DFT results

## m-hafnia, Mo-on-Hf substitution, charge -3, spin 1/2, about C1 symmetry, nucleus: Hf with 7 O at 1.99 to 2.41 Å and 1 Mo at 2.74 Å, 2.74 Å from the atom with the most spin
HSE06 results
remark: hardly checked against measurements for such a metal; this charge is never the stable one; the isotropic part lacks core polarization
¹⁷⁷Hf principal hyperfine coupling constant (smallest in magnitude): -19.1 MHz
hafnium-177 hyperfine interaction tensor eigenvalue with the middle absolute value: -19.8 MHz
¹⁷⁷Hf principal hyperfine coupling constant (largest in magnitude): -21.8 MHz